Computed values

HSE06 on r2SCAN+rVV10 geometries run on bilayer of PtSSe (Se-Pt-S from the bottom) on H-MoTe2 in AbA CaB stacking, sites lettered from the bottom, anions in capitals, strained to a common lattice (remark: not checked against measurements) finished: computed band gap = 1.34 eV
HSE06 on r2SCAN+rVV10 geometries run on layered hexagonal AlN alloyed with Zn and Si (16.7% and 16.7% of the cation sublattice, respectively), flat layers imposed, clamped to the wurtzite phase's (0001) plane at +1% biaxial strain, one quasi-random Al32Zn8Si8N48 cell (remark: not checked against measurements) finished: highest filled level relative to the wurtzite film's (aligned at the anions) = 0.65 eV, lowest empty level relative to the wurtzite film's (aligned at the anions) = 0.59 eV
DFT-r2SCAN run on β-gallium oxide, (Ge_Ga–O_i) defect complex, charge +1, at a 6-fold site of Ga and a 3-fold site of O, C1 symmetry, local vibrational mode: the only one, mainly a stretch of O-O finished: share of the mode's kinetic energy (on the defect's O) = 0.54, share of the mode's kinetic energy (on an O 1.43 Å from the defect's O) = 0.45
optB86b-vdW on r2SCAN geometries run on IrSi (space group Pnma), Pd migration by the interstitial mechanism, axes b < a < c (remark: not checked against measurements) finished: migration barrier (along [010]) = 1.57 eV, migration barrier (in all three dimensions) = 2.20 eV, solution energy at the highest saddle (against bulk Pd) = 3.16 eV, energy of the true interstitial above the lowest form, where it takes a host atom's site = 0.55 eV, migration barrier as a true interstitial, never resting on a host atom's site = 1.35 eV
HISS + one-dimensional multiphonon theory with HSE06 coupling run on sapphire (alumina), Ni_i center, net spin 1 μB at charge -1 and 0 μB at charge -2 (remark: one charge is never the lowest (negative U); one vibration describes it poorly; such values missed their lab check badly, and real capture can be far faster) finished: direct multiphonon capture cross-section at 300 K (electron capture at charge -1) = 6.9e-16 cm²
optB88-vdW//rev-vdW-DF2 run on HCl adsorbed on Al-terminated θ-CuAl2(001) precovered with 19.2 H per nm², 1.46 nm² cell (remark: the same calculation in rev-vdW-DF2 missed its lab check on clean surfaces; an adsorbed state may be short-lived) finished: change in adsorption energy from the clean surface (positive if weaker) = 0.06 eV
DD-PBE0 on HSE06 geometries run on gallium arsenide, (Sn_Ga–V_Ga) defect complex, charge -1, spin 1/2, about C1 symmetry, nucleus: As with 3 Ga at 2.42 to 2.45 Å, 3.66 Å from the atom with the most spin (remark: probably depends on the cell's size; sensitive to the k-mesh; the isotropic part lacks core polarization) finished: isotropic ⁷⁵As hyperfine coupling a = 72.6 MHz, axial ⁷⁵As hyperfine coupling b (A∥ = a + 2b) = 15.2 MHz
RPBE//rev-vdW-DF2 run on AlH(CH3)2(ads) → Al(CH3)2(ads) + H(ads) on Al-terminated RuAl(100), CO-precovered at 11.2 nm⁻², 1.07 nm² cell (remark: the layer rearranges into a higher form than its reference, and a lower one may exist; an adsorbed state may be short-lived; the surface itself rearranges) finished: reverse activation barrier from the separately adsorbed products = 1.34 eV